Computed values

With DFT-r2SCAN, we obtain for an O vacancy with added 2 F near the interface of amorphous Al2O3 on amorphous InGaZnO4 (6.6 Å into the amorphous InGaZnO4 from interface 2) (remark: one site in one model; a lower structure may be missing; not checked against measurements) an Eb (positive = bound) vs. 2 isolated interstitial F atoms 6.3 Å into a-InGaZnO4, EF at the VBM of a-InGaZnO4 of 0.31 eV and an Eb (positive = bound) vs. 2 isolated interstitial F atoms 6.3 Å into a-InGaZnO4, EF at midgap of a-InGaZnO4 of 1.86 eV.